Ta9Cd2C9 (I4/mmm, no. 139) | DFT-r2SCAN | magnetic moment: 0.00 μB/atom
In6MoO12 (R-3, no. 148) | DFT-r2SCAN | formation energy: -1.88 eV/atom
CsICl4 (I4/mcm, no. 140) | DFT-HSE06 | calculated least direct gap: 3.48 eV
KNaSb2S4 (P-1, no. 2) | r2SCAN+rVV10 | volume: 26.0 Å³/atom
K3LiI4 (R3m) | r2SCAN+rVV10 | largest coupling of a longitudinal thickness vibration: 1.7 % | largest longitudinal piezoelectric strain coefficient: 8.1 pC/N | largest longitudinal piezoelectric stress coefficient: 0.14 C/m² | largest longitudinal piezoelectric voltage coefficient: 188.9 mV m/N | hydrostatic piezoelectric coefficient: 7.3 pC/N | largest piezoelectric shear coefficient: 15.7 pC/N
PtHf2N2Br4 (C2/m, no. 12) | DFT-r2SCAN | electronic permittivity: 4.86
Ca2ScSbO6 (R3, no. 146) | DFT-r2SCAN | electronic permittivity: 3.85 | lowest optical vibration at Γ: 116 cm⁻¹ | highest vibration at Γ, with the longitudinal shift: 766 cm⁻¹ | mean frequency of the polar vibrations: 164 cm⁻¹
LuNbCo2Ge4 (Immm, no. 71) | DFT-r2SCAN | density: 8.91 g/cm³ | energy above competing phases: 64 meV/atom | cohesive energy: 4.88 eV/atom | states at Fermi level: 0.42 per eV per atom